DFT results

Compound, Symmetry, Case, Theory, Remark, Result
the gas-phase reaction Hf(CH3O)3Cp + Si(OH)2(OSiH3)2 → Hf(OSi(OH)(OSiH3)2)(CH3O)2Cp + CH3OH, -, second reactant: a molecular model of a geminal silanol; surface modeled: silica, ωB97M-V//ωB97X-D3(BJ), not checked against measurements; the saddle lies below the separated products, "activation enthalpy at 298 K (from separated reactants, singlet path) -55.1 kJ/mol"
substitutional Cl at the O site in low-density amorphous InGaZnO₄ (ρ = 5.24 g/cm³), -, "Fermi level at the conduction band minimum, against ½Cl2 and ½O2", DD-PBE0, "a learned potential made the glass; not checked against measurements; some of its traps are shallow in r2SCAN, and may ionise in a larger cell", standard deviation over sites of the formation energy (charge -1) 0.45 eV
dissociative electron capture by gaseous SiF₂(SH) to form the SiF₂⁻ anion and neutral SH, -, -, ωB97M-V//ωB97X-D3(BJ), not checked against measurements, thermochemical threshold energy at 0 K 1.40 eV
Ta, Im-3m, "in shear on (001) along [100], other stresses relaxed", r2SCAN, -, volume change (at 21% shear strain) 1.5 %; volume change (at 21.9% shear strain) 1.6 %; volume change (at 22.3% shear strain) 1.7 %